{"formula": "BaGeTeO6", "sg": "P-6c2", "xc": "DFT (PBEsol)", "remark": "without LO-TO splitting", "highest-frequency Γ mode without LO–TO splitting [cm^-1]": 708}
{"formula": "Cs2PtF4Cl2", "sg": "I4/mmm", "xc": "HSE06 hybrid DFT", "computed direct band gap [eV]": 3.587}
{"formula": "CoP", "sg": "Pnma", "xc": "rev-vdW-DF2", "DOS near EF (about ±0.2 eV) [states/eV per atom]": 0.552}
{"formula": "Au2YGe2", "sg": "I4/mmm", "case": "external pressure of 3 GPa", "xc": "r2SCAN meta-GGA", "DOS near EF (about ±0.2 eV) [states/eV per atom]": 0.230}
{"formula": "NiHfP", "sg": "P-6m2", "case": "ε_biax = +1.2% in the (0001) plane", "xc": "r2SCAN meta-GGA", "perpendicular strain ε⊥ along the (0001) normal [%]": -1.141}
{"formula": "PtRb2O2", "sg": "Immm", "xc": "DFT (PBEsol)", "lowest optical-branch frequency at the BZ center (negative for an imaginary mode) [cm^-1]": 64.47, "average electronic part of the relative permittivity": 4.567, "static refractive index n(0) averaged over directions": 2.137}
{"formula": "HgAu2Cl2Br2", "sg": "C2", "xc": "r2SCAN meta-GGA", "V/N [Å³/atom]": 29.0}
{"formula": "Cu4SSeTe2", "sg": "P3m1", "xc": "DFT (PBEsol)", "V/N [Å³/atom]": 20.9}
{"formula": "K3VO4", "sg": "I-42m", "case": "-1% biaxial strain in the (001) plane", "xc": "r2SCAN meta-GGA", "strain energy per atom [meV/atom]": 0.422, "⟨σ∥⟩ (tension positive) [GPa]": -0.340}
{"formula": "CsRb3S2", "sg": "P-4m2", "xc": "SevenNet-l3i5+D3(BJ) (machine-learned potential)", "Hill-averaged shear modulus GH [GPa]": 5.86, "E_Hill [GPa]": 15.70, "elastic constant C11 [GPa]": 23.96, "elastic constant C12 [GPa]": 15.38, "elastic constant C13 [GPa]": 9.85, "elastic constant C33 [GPa]": 29.28}
{"formula": "W5V3", "sg": "Im-3m", "xc": "PET-OMAD-S (machine-learned potential)", "longitudinal wave velocity of the polycrystalline aggregate [km s⁻¹]": 4.911, "shear sound speed (polycrystalline) [km s⁻¹]": 2.380, "θD^el [K]": 325.5}
{"formula": "MgHg2STe2", "sg": "Cm", "xc": "DFT (PBEsol)", "Hill-averaged shear modulus GH [GPa]": 13.63, "E_Hill [GPa]": 37.04, "Hill-averaged Poisson ratio": 0.359, "longitudinal wave velocity of the polycrystalline aggregate [km s⁻¹]": 3.099, "shear sound speed (polycrystalline) [km s⁻¹]": 1.453, "θD^el [K]": 155.8}
{"formula": "SnCa2Se3", "sg": "P-3m1", "xc": "DFT (PBEsol)", "θD^el [K]": 291.3}
{"formula": "NbAs2", "sg": "C2/m", "case": "ε_biax = +1.5% in the (100) plane", "xc": "PET-OMat-S (machine-learned potential)", "strain energy per atom [meV/atom]": 5.258, "⟨σ∥⟩ (tension positive) [GPa]": 2.928}
{"formula": "Zr4PdZn", "sg": "Cmmm", "xc": "SevenNet-l3i5 (machine-learned potential)", "remark": "without LO-TO splitting", "highest-frequency Γ mode without LO–TO splitting [cm^-1]": 166}
{"formula": "YAlAs2", "sg": "P3m1", "xc": "r2SCAN meta-GGA", "V/N [Å³/atom]": 28.2}
{"formula": "Pt5Pb", "sg": "Cmmm", "xc": "DFT (PBEsol)", "remark": "without LO-TO splitting", "highest-frequency Γ mode without LO–TO splitting [cm^-1]": 169}
{"formula": "Zn2Ru4ZrGe", "sg": "P4/mmm", "xc": "r2SCAN meta-GGA", "V/N [Å³/atom]": 14.3}
{"formula": "Pt2S3Te", "sg": "P3m1", "xc": "r2SCAN+D3(BJ)", "V/N [Å³/atom]": 20.0}
{"formula": "orthorhombic YLaO3", "sg": "Pnma", "case": "ε_biax = +2.4% in the (001) plane", "expt.": "YLaO3 (Pnma): static permittivity = 29 (film, La2O3 and Y2O3 combined 1:1)", "xc": "r2SCAN meta-GGA", "static dielectric constant": 35.4}
{"formula": "Y2AsSe", "sg": "Pmmn", "xc": "DFT-LDA", "E_f [eV per atom]": -1.84}
{"formula": "Ta2Cr2C3", "sg": "C2/m", "xc": "r2SCAN+rVV10", "DOS near EF (about ±0.2 eV) [states/eV per atom]": 0.454}
{"formula": "In2Zn2O5", "sg": "R3m", "xc": "DFT (PBEsol)", "remark": "without LO-TO splitting", "highest-frequency Γ mode without LO–TO splitting [cm^-1]": 679}
{"formula": "Ga2In2PSbAs2", "sg": "Pm", "xc": "DFT (PBEsol)", "θD^el [K]": 269.4}